Computed values

We ran HISS on model 2 of the a-SiO₂/a-InGaZnO₄ interface with a nearby oxygen vacancy (1.3 Å into the amorphous InGaZnO4 from interface 2, total charge 0, reaction: the O vacancy + H2 → 2 H on its cations) (remark: one path at one site in one model; an end point may not be fully relaxed; not checked against measurements) and found that its energy change from the isolated neutral site and gaseous H₂ to the final state is 0.20 eV.

When a vacancy of Ge next to a vacancy of Ge in diamond-cubic Ge [Fd-3m] (at the measured lattice, charge -3, spin 1/2, about C1 symmetry, nucleus: Ge with 3 Ge at 2.49 to 2.52 Å, with the most spin) is calculated with DFT-HSE06 (remark: probably depends on the cell's size; sensitive to the k-mesh), the spin density integrated over the atom's Voronoi cell is 0.201 electrons, the s-orbital spin population in the atom's PAW sphere is 0.060 electrons and the N_p↑ − N_p↓ in the atom's PAW sphere is 0.073 electrons.

When the elementary step Al(N(CH₃)₂)(acac)_ad → Al(acac)_ad + N(CH₃)₂_ad on the Al/Ir-terminated (110) face of IrAl (acac: acetylacetonate) is calculated with harmonic transition-state theory on rev-vdW-DF2 (remark: this method missed its lab check on barriers), the log10(k_1/s⁻¹), forward step, T = 200 °C is 0.7, the log10(k_1/s⁻¹), forward step, T = 300 °C is 2.7, the log10(k_1/s⁻¹), forward step, T = 400 °C is 4.2 and the log10 of the backward rate constant in site⁻¹ s⁻¹ at 300 °C and unit coverages is 6.9.

We ran ωB97X-D3(BJ) on gaseous AlH(iPr)⁺ (singlet, cation of: hydrido(isopropyl)aluminium) and found that its center–ligand internuclear distance R(Al–H) is 1.558 Å, its center–ligand internuclear distance R(Al–C) is 1.929 Å and its bond angle ∠(C–Al–H) is 178 degrees.

We ran DFT-r2SCAN on the N_Si–Oᵢ pair in c-silicon (charge 0, C1 symmetry, atom: the defect's O, with 2 Si as neighbours) and found that its angle between two O–Si bonds at the central oxygen atom is 151 degrees.

When an O atom (of a hydroxyl; neighbours In at 2.12 Å (which has 6 O), In at 2.30 Å (6 O), In at 2.41 Å (4 O); H at 1.022 Å; 1.02 Å from the defect) at interstitial H (charge -1; as a hydroxyl; nearest metals Zn at 2.6 Å, In at 2.7 Å, In at 2.7 Å, In at 2.7 Å and In at 2.9 Å) in amorphous InGaZnO₄ generated with a cooling rate of 270 K/ps is calculated with LAK on r2SCAN geometries (remark: such values missed their lab check; a learned potential made the glass; it may ionize in a larger cell; metals trap two of the electrons, and in HSE06 such forms are almost never as stable as charge +1), the C_Q(¹⁷O) is -3.75 MHz and the quadrupolar asymmetry parameter η_Q is 0.41.

We ran RPBE//rev-vdW-DF2 on the reaction Ni(CH2CHCH2)(Cp)* → Ni(cyclo[CCHCHCHCH])(CH2CHCH2)* + H* on Al/Ni-terminated NiAl(110) precovered with 12.8 Al per nm² (lateral cell area: 0.94 nm²) and found that its activation energy from the adsorbed reactant is 1.08 eV and its transition-state energy relative to the gas-phase reactant is 1.11 eV.

We ran DFT (LDA) on wurtzite Zn₀.₆₇Mg₀.₃₃O doped with La (8.33% of cation sites), charge-compensated by cation vacancies (4.17% of cation sites) (zero stress, one Zn₂₆Mg₁₆La₄O₄₈ special quasirandom structure (SQS)) (remark: not checked against measurements) and found that its κ_⊥ (static, perpendicular to c, fixed strain) is 10.65 and its static relative permittivity ε_r along c at constant strain is 11.64.

When an O atom (bonded to 2 Si at 1.61 to 1.69 Å with an angle of 157°; 1.7 Å from the defect's centre; 0.1 Å into the amorphous SiO2 from the Si0.75Ge0.25/SiO2 interface at the channel's lower face) at a Si dangling bond (backed by two Ge and one O) (charge -1; at the Si0.75Ge0.25/SiO2 interface at the channel's lower face) in a stack of HfO2/SiO2 on Si0.75Ge0.25(001) strained to Si is calculated with DFT-HSE06 (remark: one small model of the interface; the alloy is an ordered stand-in), the ground-state intrinsic atomic orbital (IAO) charge on the oxygen atom is -0.90 e.

When the gas-phase reaction AsCl3 + NH3 → AsCl2(NH2) + HCl is calculated with ωB97M-V//PBE0-D3(BJ) (remark: not checked against measurements; the barrier from the reactants' complex may be much higher), the one-step enthalpic barrier at 298 K, measured from the isolated reactants is 33.4 kJ mol⁻¹, the ΔG‡ (298 K, 1 bar), one step, relative to separated reactants is 75 kJ mol⁻¹, the ΔG‡ (500 K, 1 bar), one step, relative to separated reactants is 104 kJ mol⁻¹ and the ΔG‡ (700 K, 1 bar), one step, relative to separated reactants is 133 kJ mol⁻¹.

We ran DFT-HSE06 on the point defect Cuᵢ in monoclinic hafnium oxide [P2₁/c] (charge +2, spin 1/2, about Ci symmetry, nucleus: Cu with 4 O at 1.90 to 1.91 Å and 2 Hf at 2.55 Å, part of the defect and with the most spin) (remark: transition-metal guests' couplings missed their lab check; the orbital term is left out, and may be large) and found that its dipolar ⁶³Cu hyperfine coupling A_dip (A∥ = A_iso + 2A_dip) is -258 MHz.

When interstitial H in amorphous In-Ga-Zn oxide (In:Ga:Zn = 1:3:6) is calculated with HISS (remark: a learned potential made the glass; not checked against measurements), the σ(E_m,min) over sites, proton hop to another O, q = +1 is 0.25 eV.

When bis(ethylcyclopentadienyl)ruthenium adsorbed on a full inhibitor layer of C6H6 (bound by C6H6 → C6H6*; 2.5 per nm²) on bare Ru(0001) surface (slab cell with a surface area of 1.57 nm²) is calculated with rev-vdW-DF2//r2SCAN+rVV10 (remark: not checked against measurements), the adsorption energy for molecular (undissociated) adsorption, negative if favorable is -0.70 eV.

When the etch step (*O)2SiF2 + Cl2(g) → (*O)SiClF2 + *OCl (Cl2 breaking the Si-O back bond; once the site has reacted with 1 HF) on amorphous SiO2 with 1.4 free OH per nm² (at the Si that starts bonded to F at 1.58, F at 1.58, O at 1.59 and O at 1.60 Å, whose 1.59 Å bond breaks, 1.45 nm² cell) is calculated with HSE06-D3(BJ)//r2SCAN+rVV10 with a CCSD(T) cluster correction (remark: not checked against measurements; one patch of a glass that a learned potential made; one site of one small amorphous model; the surface is metastable, as it has a lower form), the binding energy of the reactant to the surface (negative if bound) is -0.39 eV and the E_rxn (product minus isolated reactants) is 1.30 eV.

When the point defect N_O in β-gallium oxide [C2/m] (3-fold O site (2 tetrahedral Ga neighbors), q = 0, 1 unpaired e⁻, defect density 1e20 cm^-3) is calculated with r2SCAN + T-matrix and Boltzmann transport (remark: this method missed its lab check; leaves out scattering by the defect's spin or reorientation), the avg. phonon-defect relaxation rate 1/τ_def (f = 1.5 THz) is 0.095 ns⁻¹, the avg. phonon-defect relaxation rate 1/τ_def (f = 2 THz) is 0.32 ns⁻¹, the avg. phonon-defect relaxation rate 1/τ_def (f = 3 THz) is 1.3 ns⁻¹, the avg. phonon-defect relaxation rate 1/τ_def (f = 4 THz) is 6.7 ns⁻¹ and the avg. phonon-defect relaxation rate 1/τ_def (f = 6 THz) is 22 ns⁻¹.

When an O atom (neighbours Ga at 1.96 Å (which has 5 O), Zn at 1.97 Å (4 O), Zn at 1.98 Å (5 O), Zn at 2.06 Å (4 O); 3.55 Å from the defect) at an O vacancy (charge 0; the missing O was bonded to 1 In, 1 Ga and 2 Zn; nearest metals Ga at 1.4 Å, Zn at 1.4 Å, In at 2.5 Å, Zn at 2.7 Å and Zn at 3.4 Å) in amorphous In-Ga-Zn-O (In:Ga:Zn = 1:3:2) is calculated with LAK on r2SCAN geometries (remark: such values missed their lab check; a learned potential made the glass), the C_Q(¹⁷O) is 2.80 MHz and the quadrupolar asymmetry parameter η_Q is 0.23.

When Ge-Si bond oxidation in an aqueous medium with HO₂⁻ as the oxidant (SiGe represented by a GeH₂(SiH₃)-SiH₃ cluster) (explicit solvation by 6 extra waters, 1 molar etchant, oxidation in more than one elementary step) is calculated with PBE0-D3(BJ)/SMD//B3LYP-D4 (remark: this method missed its lab check), the reactant-complex free energy at 25 °C, referenced to the free reactants is 19.0 kJ mol⁻¹, the ΔG‡(TS1) vs. separated reactants (Si–O formation, 25 °C) is 38.5 kJ mol⁻¹, the Gibbs free energy of the intermediate (bond intact) relative to the separated reactants at 25 °C is 22.4 kJ mol⁻¹, the Gibbs energy of the second transition state relative to the separated reactants (Ge-O forms, Ge-Si breaks, O-O breaks and H transfer, 25 °C) is 46.1 kJ/mol and the Gibbs free energy of the product complex relative to the separated reactants at 25 °C is -396.8 kJ mol⁻¹.

When the Mo(110)/RuAl(110) interface (bcc Mo, CsCl-type RuAl) (bottom layer first, 4 lower to 2 upper surface cells, strain at most 2.8%, close-packed rows parallel) is calculated with DFT-r2SCAN (remark: an idealized interface), the interface interlayer spacing, Mo below, RuAl above is 2.20 Å, the shortest Mo-Al distance between the lower Mo and the upper RuAl is 2.78 Å and the shortest Mo-Ru distance between the lower Mo and the upper RuAl is 2.59 Å.

When tricarbonyl(cycloheptatriene)molybdenum adsorbed on a full inhibitor layer of butanethiol (bound by BuSH → C4H9S* + ½ H2; 5.6 per nm²), less one molecule per cell, on TiN(100) (clean surface) (slab cell with a surface area of 1.78 nm²) is calculated with rev-vdW-DF2//r2SCAN+rVV10 (remark: not checked against measurements; the reference layer relaxed to a lower form), the adsorption energy for molecular (undissociated) adsorption, negative if favorable is -0.49 eV.

We ran harmonic transition-state theory on rev-vdW-DF2 on the elementary step RuCl₂(CO)* → RuCl(CO)* + Cl* on the Ru/Si-terminated (110) surface of RuSi in the CsCl structure type (remark: this method missed its lab check on barriers; the saddle has no imaginary mode on a rigid slab) and found that its log10(k_1/s⁻¹), forward step, T = 200 °C is 10.8, its log10(k_1/s⁻¹), forward step, T = 300 °C is 11.2, its log10(k_1/s⁻¹), forward step, T = 400 °C is 11.5 and its log10 of the backward rate constant in site⁻¹ s⁻¹ at 300 °C and unit coverages is 11.4.

When an O atom (bonded to 1 In and 2 Zn at 1.85 to 2.11 Å) in amorphous In-Ga-Zn-O (In:Ga:Zn = 2:1:2) (pristine structure from quench run 4) is calculated with DFT-r2SCAN (remark: such values missed their lab check; a learned potential made the glass), the C_Q(¹⁷O) is 5.26 MHz and the quadrupolar asymmetry parameter η_Q is 0.77.

We ran r2SCAN+rVV10 on Sc-doped wurtzite AlN with Sc on 41.7% of cation sites, filling adjacent (0001) planes one after another (Al₂₈Sc₂₀N₄₈ cell at its equilibrium lattice parameters) and found that its mean Bader net atomic charge on scandium is 1.85 e, its mean Bader net atomic charge on aluminum is 2.49 e and its mean Bader net atomic charge on nitrogen is -2.22 e.

We ran transition-state theory on rev-vdW-DF2//r2SCAN+rVV10 on the reaction [C6H6N]* + MoOF4 → F* + [C6H6N]MoOF3 at a full inhibitor layer of aniline (bound by aniline + OH* → C6H6N* + H2O; 4.5 per nm²) on a-Al₂O₃ with an OH site density of 7.2 sites/nm² (A = 1.11 nm², P = 10 Pa) (remark: not checked against measurements; from a constrained structure, not a true saddle; one patch of a glass that a learned potential made; the slab has a lower form; the top may be a constrained point on the way into the layer; with estimated vibrations) and found that its Arrhenius activation energy for reaction from the adsorbed state (400 °C) is 1.01 eV, its log10 of the first-order rate constant for reaction of the adsorbed species, in s⁻¹, at 400 °C is 4.6 and its log10 of the probability of reaction per gas-surface collision at 400 °C is -9.5.

We ran DFT-r2SCAN on indium phosphide (InP) [F-43m] (relaxed (111)[11-2] shear, constant hydrostatic P = 4 GPa, stress and strain measured from the pressurized state) and found that its strain perpendicular to the slip plane at a shear strain of 42% is -2.9 %.